Crystal, Space group, Method, Remark, Energy of mixing from PtSnMoS6 and PtSnWS6 in the P312 structure [meV/atom]
ordered PtSnMo₀.₅W₀.₅S₆, "C2, monoclinic", HSE06, doubtful: it includes the strain energy of another functional's geometry, -1.063